| Formula | Symmetry | System | Theory | Atomic volume [A^3/atom] |
|---|---|---|---|---|
| TiHf3C3N | R3m | - | DFT-PBE | 11.8 |
| ordered Ge0.75Sn0.25 | P-4m2 | under uniaxial strain of +1.2% in the [110] direction | PET-OMAD-S (machine-learned potential) | 25.7 |
| Sr6SnPbO2 | I4/mmm | - | PET-MAD-S 1.6 (machine-learned potential) | 27.5 |
| La2ScIn9 | P-3m1 | - | DFT-PBEsol | 24.8 |